Task: estimate the DFT (r2SCAN) result for cubic zinc yttrium nitride ZnY$_3$N (Pm$\bar{3}$m) (on the lattice of MgY3N).
Answer: density of states within about 0.2 eV of the Fermi energy 0.830 states/eV per atom